Computed values

## orthorhombic Ti₃Pd₃GeSi₂ [#44]
SevenNet-0 (machine-learned potential) results
formation energy: -0.7 eV/atom

## orthorhombic Fe₃In₂B₂ [#65]
r²SCAN results
remark: doubtful: it includes the strain energy of another functional's geometry
formation energy: 0.1 eV/atom

## tetragonal ScRhIn₅ [#123]
PET-MAD-S 1.6 (machine-learned potential) results
formation energy: -0.5 eV/atom

## orthorhombic NbW₃Se₈ [#44]
r2SCAN+rVV10 results
remark: doubtful: it includes the strain energy of another functional's geometry
formation energy: -0.7 eV/atom

## hexagonal RbKNaSb [#187]
SCAN results
formation energy: -0.5 eV/atom

## monoclinic NiIr₂Se₄ [#12]
r²SCAN results
formation energy: -0.2 eV/atom

## orthorhombic La₂Mn₄RhB₄ [#69]
AM05 results
remark: doubtful: it includes the strain energy of another functional's geometry
formation energy: -0.3 eV/atom

## trigonal Ba₆NiZn [#163]
PET-OMat-S (machine-learned potential) results
formation energy: 0.0 eV/atom